GGA-PBEsol run on monoclinic SrZrAsPO8 (space group Cm) (remark: doubtful: the cell and its end members may not have kept one structure) finished: energy of mixing ΔE_mix (reference states: SrZrP2O8 and SrZrAs2O8, both in space group C2/m) = 3.529 meV per atom